Calculated properties

PET-OMAD-S+D3(BJ) (machine-learned potential) run on As1 Au2 Rb1 S4 (001) [I222, no. 23], 8.6 Å thick film finished: surface formation energy = 0.35 J m-2
HSE06 run on Hg5O4Cl2 [Ibam], S substituting for O, 1 in 16 finished: lattice parameter a = 6.258 angstrom, unit-cell edge length b = 12.06 angstrom, c lattice constant = 11.76 angstrom, avg. dopant–NN distance (3 neighbors) = 2.365 angstrom, relative variation of the volume per atom = 2.952 %
HSE06 run on Al8 Mg1 Sr3 [R3m, no. 160], tin replacing aluminum (site 2 of 4), sublattice concentration 1/32 finished: substitution energy E_sub = -0.45 eV
OFR2 run on ordered Sr0.5Ca0.5F [R-3m, no. 166], oxygen replacing fluorine, 12.5% O doping (remark: doubtful: the average over energy may be far from the value at the Fermi level itself, and can even change the other way) finished: density of states N(E) averaged over approximately E_F ± 0.4 eV = 0.279 states/eV per atom
BLYP run on Fe8 Ga1 Sc3 [R3m, no. 160], platinum replacing iron (site 2 of 4), 12.5% Pt doping finished: density of states N(E) averaged over approximately E_F ± 0.4 eV = 0.844 states/eV per atom, spin polarisation in the vicinity of the Fermi level = -20.23 %, total spin magnetic moment of the cell = 11.13 μ_B, maximum site-projected spin moment = 1.738 μ_B
HSE06 run on palladium selenite, neutral vacant selenium site in a sheet, supercell of 40 atoms finished: calculated maximum gap around the Fermi energy = 1.852 eV, calculated E_LUMO − E_HOMO = 1.852 eV, total spin magnetic moment of the cell = 2 μ_B, maximum site-projected spin moment = 0.603 μ_B
LDA run on 6H-lead(II) iodide, atomically thin sheet, number of layers: 1 finished: electron affinity = 4.20 eV
LDA run on ScPt2In [P4/mmm], (110) surface, 17.0 Å film finished: density of states N(E) averaged over approximately E_F ± 0.2 eV = 0.431 states/eV per atom
HISS run on Cu2 O4 Sc1 Y1 (11-20) [P-3m1, no. 164], 5.0 Å thick film finished: calculated minimum direct band gap = 3.748 eV
TM run on Ag3 Au12 Pd1 [P4/mmm, no. 123], neutral vacant gold site (site 5 of 5), 32-atom supercell, elemental reference states (remark: doubtful: it includes the strain energy of another functional's geometry) finished: formation energy = 1.12 eV
r2SCAN+D3(BJ)-ATM run on Hf4PdCu [P4/mmm], (110) surface, 4.5 Å film finished: density of states N(E) averaged over approximately E_F ± 0.2 eV = 1.162 states/eV per atom
PET-OMat-S (machine-learned potential) run on ordered Ni7Ga0.5Al0.5 [P4/mmm, no. 123], neutral vacant nickel site (site 4 of 5), 32-atom supercell, elemental reference states finished: formation energy = 1.68 eV
HISS+SOC run on ordered HgSe0.5Te0.5 (100) [P-4m2, no. 115], 20.2 Å thick film finished: electron affinity = 4.85 eV
r2SCAN run on Mg2 Mo1 Pd9 [P4/mmm, no. 123], neutral vacant molybdenum site, supercell of 48 atoms finished: density of states N(E) averaged over approximately E_F ± 0.4 eV = 0.820 states/eV per atom
LDA run on Fe3 Ga2 Si4 [Cmcm, no. 63] finished: density of states N(E) averaged over approximately E_F ± 0.4 eV = 0.354 states/eV per atom
vdW-DF2 run on Ge1 Ir1 La1 [P213, no. 198] finished: density of states N(E) averaged over approximately E_F ± 0.4 eV = 0.414 states/eV per atom